DFT results

DD-r2SCAN + one-dimensional multiphonon theory with HSE06 coupling gives C substituting for O adjacent to Sn substituting for Hf (C_O–Sn_Hf) in m-HfO2 (oxygen site having 3 hafnium neighbours, mean distance 2.08 Å, excess of spin-up over spin-down worth 0 μB at charge +2 and 1 μB at charge +1, charge +1 relaxed to a metastable form) (remark: it has rearranged away from the named sites; one charge is never the lowest (negative U); from an extrapolated curve; near or past the s-wave limit, so it only shows fast capture; such values missed their lab check badly, and real capture can be far faster) a direct multiphonon capture cross-section at 300 K (electron capture at charge +2) of 8.8e-14 cm².

HISS + one-dimensional multiphonon theory with HSE06 coupling predicts that interstitial N (N_i) in monoclinic ZrO2 (P21/c) (N↑ − N↓ equivalent to 1 μB at q = -2 and 0 μB at q = -3) (remark: one charge is never the lowest (negative U); the carrier changes its orbital on the way; the host also self-traps holes; from an extrapolated curve; other routes probably dominate; such values missed their lab check badly, and real capture can be far faster) has a direct multiphonon capture cross-section at 300 K (hole capture at charge -3) of 1.5e-19 cm².

HSE06 + one-dimensional multiphonon theory predicts that substitutional Ga adjacent to substitutional Ga (Ga_Si–Ga_Si) in Si (N↑ − N↓ equivalent to 0 μB at q = 0 and 1 μB at q = -1) (remark: from an extrapolated curve; other routes probably dominate; such values missed their lab check badly, and real capture can be far faster) has a direct multiphonon capture cross-section at 300 K (hole capture at charge -1) of 1.9e-15 cm², a direct multiphonon capture cross-section at 150 K (hole capture at charge -1) of 5e-16 cm², a direct multiphonon capture cross-section at 450 K (hole capture at charge -1) of 4.6e-15 cm², a direct multiphonon capture coefficient at 300 K (hole capture at charge -1) of 2.9e-08 cm³/s and an activation energy of the capture cross-section near 300 K (hole capture at charge -1) of 0.06 eV.

HSE06 + one-dimensional multiphonon theory predicts that interstitial H next to interstitial O in β-Ga2O3 (C2/m) (net spin 1 μB at charge 0 and 0 μB at charge -1, in a metastable form at charge 0) (remark: one charge is never the lowest (negative U); the carrier changes its orbital on the way; the host also self-traps holes; from an extrapolated curve; near or past the s-wave limit, so it only shows fast capture; such values missed their lab check badly, and real capture can be far faster) has a direct multiphonon capture cross-section at 300 K (hole capture at charge -1) of 2.2e-12 cm², a direct multiphonon capture cross-section at 150 K (hole capture at charge -1) of 4.3e-12 cm², a direct multiphonon capture cross-section at 450 K (hole capture at charge -1) of 1.4e-12 cm², a direct multiphonon capture coefficient at 300 K (hole capture at charge -1) of 1.3e-05 cm³/s and an activation energy of the capture cross-section near 300 K (hole capture at charge -1) of -0.03 eV.

HISS + one-dimensional multiphonon theory with HSE06 coupling predicts that C substituting for O (C_O) in HfZrO4 (Pc) (1Hf+2Zr-coordinated O site (mean 2.11 Å), net spin polarization 0 μB in the 0 charge state and 1 μB in the -1 charge state, -1 state taken in its metastable configuration) (remark: one charge is never the lowest (negative U); a lower electronic state was found; one vibration describes it poorly; from an extrapolated curve; other routes probably dominate; such values missed their lab check badly, and real capture can be far faster) has a direct multiphonon capture cross-section at 300 K (electron capture at charge 0) of 9.3e-18 cm².

HSE06 + one-dimensional multiphonon theory predicts that Au on Si's site in 3C-SiC (F-43m) (net spin 2 μB at charge -1 and 1 μB at charge -2) (remark: the spin is unsure; such values missed their lab check badly, and real capture can be far faster) has a direct multiphonon capture cross-section at 300 K (electron capture at charge -1) of 2.7e-17 cm², a direct multiphonon capture cross-section at 150 K (electron capture at charge -1) of 6.6e-18 cm², a direct multiphonon capture cross-section at 450 K (electron capture at charge -1) of 5.3e-17 cm², a direct multiphonon capture coefficient at 300 K (electron capture at charge -1) of 5.5e-10 cm³/s and an activation energy of the capture cross-section near 300 K (electron capture at charge -1) of 0.05 eV.

r2SCAN + one-dimensional multiphonon theory with HSE06 coupling predicts that Si substituting for Y (Si_Y) in cubic Y2O3 (Ia-3) (Y sublattice position coordinated by 6 O atoms, mean separation 2.28 Å, total spin magnetization 0 μB (charge state +1), 1 μB (charge state 0)) (remark: one charge is never the lowest (negative U); from an extrapolated curve; near or past the s-wave limit, so it only shows fast capture; depends on where the coupling is taken; such values missed their lab check badly, and real capture can be far faster) has a direct multiphonon capture cross-section at 300 K (electron capture at charge +1) of 2.4e-13 cm².

HSE06 + one-dimensional multiphonon theory gives substitutional Bi on the Al site in α-Al₂O₃ (net spin 1 μB at charge -1 and 0 μB at charge -2) (remark: such values missed their lab check badly, and real capture can be far faster) a direct multiphonon capture cross-section at 300 K (electron capture at charge -1) of 1.8e-18 cm², a direct multiphonon capture cross-section at 150 K (electron capture at charge -1) of 3.4e-19 cm², a direct multiphonon capture cross-section at 450 K (electron capture at charge -1) of 4.1e-18 cm², a direct multiphonon capture coefficient at 300 K (electron capture at charge -1) of 3.4e-11 cm³/s and an activation energy of the capture cross-section near 300 K (electron capture at charge -1) of 0.06 eV.

HSE06 + one-dimensional multiphonon theory gives P substituting for N (P_N) in AlN (N↑ − N↓ equivalent to 1 μB at q = +1 and 0 μB at q = 0) (remark: from an extrapolated curve; near or past the s-wave limit, so it only shows fast capture; depends on where the coupling is taken; such values missed their lab check badly, and real capture can be far faster) a direct multiphonon capture cross-section at 300 K (hole capture at charge 0) of 2.3e-14 cm², a direct multiphonon capture cross-section at 150 K (hole capture at charge 0) of 3.1e-14 cm², a direct multiphonon capture cross-section at 450 K (hole capture at charge 0) of 2e-14 cm², a direct multiphonon capture coefficient at 300 K (hole capture at charge 0) of 2.2e-07 cm³/s and an activation energy of the capture cross-section near 300 K (hole capture at charge 0) of -0.01 eV.

r2SCAN + one-dimensional multiphonon theory with HSE06 coupling gives Ge substituting for Hf (Ge_Hf) in zircon-type HfSiO4 (N↑ − N↓ equivalent to 1 μB at q = +1 and 0 μB at q = 0) (remark: one charge would lose its carrier to a band; from an extrapolated curve; other routes probably dominate; such values missed their lab check badly, and real capture can be far faster) a direct multiphonon capture cross-section at 300 K (hole capture at charge 0) of 7.8e-21 cm².

HSE06 + one-dimensional multiphonon theory predicts that C substituting for Si adjacent to Hf substituting for Si (C_Si–Hf_Si) in β-Si3N4 (total magnetic moment 1 μB for q = +1 and 0 μB for q = 0, metastable configuration at q = +1) (remark: from an extrapolated curve; such values missed their lab check badly, and real capture can be far faster) has a direct multiphonon capture cross-section at 300 K (hole capture at charge 0) of 7.1e-16 cm², a direct multiphonon capture cross-section at 150 K (hole capture at charge 0) of 2.3e-16 cm², a direct multiphonon capture cross-section at 450 K (hole capture at charge 0) of 1.2e-15 cm², a direct multiphonon capture coefficient at 300 K (hole capture at charge 0) of 8.2e-09 cm³/s and an activation energy of the capture cross-section near 300 K (hole capture at charge 0) of 0.04 eV.

DD-r2SCAN + one-dimensional multiphonon theory with HSE06 coupling predicts that N substituting for As adjacent to an As vacancy (N_As–V_As) in GaAs (total magnetic moment 1 μB for q = 0 and 0 μB for q = -1, metastable configuration at q = 0) (remark: one charge is never the lowest (negative U); one vibration describes it poorly; from an extrapolated curve; near or past the s-wave limit, so it only shows fast capture; such values missed their lab check badly, and real capture can be far faster) has a direct multiphonon capture cross-section at 300 K (hole capture at charge -1) of 3.5e-14 cm².

HISS + one-dimensional multiphonon theory with HSE06 coupling predicts that Mg substituting for Zn adjacent to interstitial F (Mg_Zn–F_i) in InGaZnO4 (P2/m) (ordered cation arrangement, net magnetization 1 μB (q = 0), 0 μB (q = -1)) (remark: the same atoms are lower as another defect; the carrier changes its orbital on the way; from an extrapolated curve; near or past the s-wave limit, so it only shows fast capture; such values missed their lab check badly, and real capture can be far faster) has a direct multiphonon capture cross-section at 300 K (hole capture at charge -1) of 1e-12 cm².

HSE06 + one-dimensional multiphonon theory gives P on Si's site next to a vacancy of Si in zinc-blende SiGe (F-43m) (an ordered alloy, net spin 2 μB at charge -1 and 1 μB at charge -2) (remark: the same atoms are lower as another defect; the spin is unsure; from an extrapolated curve; such values missed their lab check badly, and real capture can be far faster) a direct multiphonon capture cross-section at 300 K (electron capture at charge -1) of 2.3e-16 cm², a direct multiphonon capture cross-section at 150 K (electron capture at charge -1) of 5.6e-17 cm², a direct multiphonon capture cross-section at 450 K (electron capture at charge -1) of 3.7e-16 cm², a direct multiphonon capture coefficient at 300 K (electron capture at charge -1) of 4.7e-09 cm³/s and an activation energy of the capture cross-section near 300 K (electron capture at charge -1) of 0.04 eV.

HISS + one-dimensional multiphonon theory with HSE06 coupling gives Sb on Ga's site in CuAu-I ordered InGaAs2 (P-4m2) (net spin 0 μB at charge +2 and 1 μB at charge +1) (remark: other routes probably dominate; such values missed their lab check badly, and real capture can be far faster) a direct multiphonon capture cross-section at 300 K (hole capture at charge +1) of 1.4e-20 cm².

r2SCAN + one-dimensional multiphonon theory with HSE06 coupling predicts that antisite In on the P sublattice (In_P) in InP (N↑ − N↓ equivalent to 3 μB at q = +1 and 2 μB at q = 0) (remark: from an extrapolated curve; other routes probably dominate; depends on where the coupling is taken; such values missed their lab check badly, and real capture can be far faster) has a direct multiphonon capture cross-section at 300 K (electron capture at charge +1) of 2.4e-18 cm².

HSE06 + one-dimensional multiphonon theory gives Li substituting for Be (Li_Be) in α-BeO (N↑ − N↓ equivalent to 1 μB at q = 0 and 0 μB at q = -1) (remark: from an extrapolated curve; near or past the s-wave limit, so it only shows fast capture; such values missed their lab check badly, and real capture can be far faster) a direct multiphonon capture cross-section at 300 K (hole capture at charge -1) of 2.4e-12 cm², a direct multiphonon capture cross-section at 150 K (hole capture at charge -1) of 4.9e-12 cm², a direct multiphonon capture cross-section at 450 K (hole capture at charge -1) of 1.6e-12 cm², a direct multiphonon capture coefficient at 300 K (hole capture at charge -1) of 2.3e-05 cm³/s and an activation energy of the capture cross-section near 300 K (hole capture at charge -1) of -0.03 eV.

HSE06 + one-dimensional multiphonon theory predicts that Fe substituting for Ge (Fe_Ge) in rutile GeO2 (P42/mnm) (total magnetic moment 2 μB for q = 0 and 3 μB for q = -1, metastable configuration at q = -1) (remark: a lower electronic state was found; other routes probably dominate; such values missed their lab check badly, and real capture can be far faster) has a direct multiphonon capture cross-section at 300 K (hole capture at charge -1) of 6.1e-21 cm², a direct multiphonon capture cross-section at 150 K (hole capture at charge -1) of 9.8e-21 cm², a direct multiphonon capture cross-section at 450 K (hole capture at charge -1) of 5.7e-21 cm², a direct multiphonon capture coefficient at 300 K (hole capture at charge -1) of 6.3e-14 cm³/s and an activation energy of the capture cross-section near 300 K (hole capture at charge -1) of -0.01 eV.

r2SCAN + one-dimensional multiphonon theory with HSE06 coupling predicts that Ag on Zn's site in zinc-blende ZnS (F-43m) (net spin 2 μB at charge +1 and 1 μB at charge 0) (remark: one charge would lose its carrier to a band; the carrier changes its orbital on the way; depends on the cell's size; such values missed their lab check badly, and real capture can be far faster) has a direct multiphonon capture cross-section at 300 K (hole capture at charge 0) of 3e-15 cm².

HISS + one-dimensional multiphonon theory with HSE06 coupling gives F substituting for O adjacent to an In vacancy (F_O–V_In) in cubic In2O3 (In sublattice position coordinated by 6 O atoms, mean separation 2.19 Å, total spin magnetization 2 μB (charge state +2), 1 μB (charge state +1)) (remark: the same atoms are lower as another defect; other routes probably dominate; such values missed their lab check badly, and real capture can be far faster) a direct multiphonon capture cross-section at 300 K (electron capture at charge +2) of 3.7e-17 cm².

HISS + one-dimensional multiphonon theory with HSE06 coupling gives Au on Ti's site in tetragonal SrTiO3 (I4/mcm) (net spin 1 μB at charge 0 and 0 μB at charge -1) (remark: one charge is never the lowest (negative U); depends on the cell's size; may include a distortion of the host itself; other routes probably dominate; depends on where the coupling is taken; such values missed their lab check badly, and real capture can be far faster) a direct multiphonon capture cross-section at 300 K (hole capture at charge -1) of 4.9e-16 cm².

HISS + one-dimensional multiphonon theory with HSE06 coupling gives Ag on Zn's site next to a vacancy of O in wurtzite ZnO (P63mc) (net spin 0 μB at charge +1 and 1 μB at charge 0) (remark: one charge is never the lowest (negative U); other routes probably dominate; such values missed their lab check badly, and real capture can be far faster) a direct multiphonon capture cross-section at 300 K (hole capture at charge 0) of 2.1e-22 cm².

r2SCAN + one-dimensional multiphonon theory with HSE06 coupling gives Li substituting for Ga adjacent to Mg substituting for Ga (Li_Ga–Mg_Ga) in GaN (N↑ − N↓ equivalent to 1 μB at q = -2 and 0 μB at q = -3) (remark: the pair isn't bound at some charges; such values missed their lab check badly, and real capture can be far faster) a direct multiphonon capture cross-section at 300 K (electron capture at charge -2) of 9.9e-20 cm².

HISS + one-dimensional multiphonon theory with HSE06 coupling gives Mo substituting for Cd (Mo_Cd) in CdTe (N↑ − N↓ equivalent to 2 μB at q = +2 and 3 μB at q = +1) (remark: such values missed their lab check badly, and real capture can be far faster) a direct multiphonon capture cross-section at 300 K (hole capture at charge +1) of 4.4e-16 cm².